DFT results

compound; space group; theory; result
Sc6MnO12; R-3; r²SCAN+U; "3d orbital population per Mn atom (occupied states) 4.8; occupied Mn 3d band center relative to the valence band maximum -3.37 eV; 3d orbital population per Sc atom (occupied states) 1.2; occupied Sc 3d band center relative to the valence band maximum -2.52 eV; 2p orbital population per O atom (occupied states) 4.9; occupied O 2p band center relative to the valence band maximum -2.10 eV"
Ga2Zn3Ag3; C2/m; r2SCAN; "4p orbital population per Ga atom (occupied states) 2.7; occupied Ga 4p band centre relative to EF -3.87 eV"
HfBiSe; P3m1; r²SCAN+rVV10; "6s orbital population per Bi atom (occupied states) 1.9; occupied Bi 6s band centre relative to EF -10.61 eV; 6p orbital population per Bi atom (occupied states) 3.2; occupied Bi 6p band centre relative to EF -2.34 eV; 5d orbital population per Hf atom (occupied states) 2.9; 4p orbital population per Se atom (occupied states) 4.4"
NiPdPtCu; I-4m2; r2SCAN; "3d orbital population per Cu atom (occupied states) 9.7; occupied Cu 3d band centre relative to EF -2.40 eV"
La2NiPdO6; C2/m; r²SCAN+U; "4d orbital population per Pd atom (occupied states) 7.9; occupied Pd 4d band center relative to the valence band maximum -3.62 eV; 2p orbital population per O atom (occupied states) 4.9; occupied O 2p band center relative to the valence band maximum -2.51 eV"
C12H10Cl2N2; P-1; r²SCAN+rVV10; "2p orbital population per C atom (occupied states) 2.8; occupied C 2p band center relative to the valence band maximum -5.02 eV; 1s orbital population per H atom (occupied states) 0.7; occupied H 1s band center relative to the valence band maximum -5.11 eV; 2p orbital population per N atom (occupied states) 3.5; occupied N 2p band center relative to the valence band maximum -3.47 eV"
GaCu5Ni2; Pbam; r2SCAN; "4p orbital population per Ga atom (occupied states) 2.7; occupied Ga 4p band centre relative to EF -4.43 eV"
Ir2TaScCa; I-4m2; r2SCAN; "3d orbital population per Sc atom (occupied states) 1.9; occupied Sc 3d band centre relative to EF -2.42 eV; 5d orbital population per Ta atom (occupied states) 4.0; occupied Ta 5d band centre relative to EF -2.55 eV; 5d orbital population per Ir atom (occupied states) 8.1; occupied Ir 5d band centre relative to EF -3.09 eV"
C6H12N10O3; P-1; r²SCAN+rVV10; "2p orbital population per C atom (occupied states) 2.2; occupied C 2p band center relative to the valence band maximum -6.17 eV; 1s orbital population per H atom (occupied states) 0.5; occupied H 1s band center relative to the valence band maximum -7.10 eV; 2p orbital population per O atom (occupied states) 4.8; occupied O 2p band center relative to the valence band maximum -2.70 eV"
Au5Pd6Y; Cmmm; r2SCAN; "4d orbital population per Y atom (occupied states) 2.0; occupied Y 4d band centre relative to EF -3.11 eV; 4d orbital population per Pd atom (occupied states) 9.4; occupied Pd 4d band centre relative to EF -2.26 eV; 5d orbital population per Au atom (occupied states) 9.7; occupied Au 5d band centre relative to EF -4.07 eV"
Sn7Au2Ca6; C2/m; r2SCAN; "5d orbital population per Au atom (occupied states) 9.7; occupied Au 5d band centre relative to EF -5.06 eV; 5s orbital population per Sn atom (occupied states) 1.6; occupied Sn 5s band centre relative to EF -7.26 eV; 5p orbital population per Sn atom (occupied states) 3.4; occupied Sn 5p band centre relative to EF -2.27 eV"
NiPt2; C2/m; r2SCAN; "3d orbital population per Ni atom (occupied states) 8.6; occupied Ni 3d band centre relative to EF -2.42 eV; 5d orbital population per Pt atom (occupied states) 9.0; occupied Pt 5d band centre relative to EF -3.50 eV"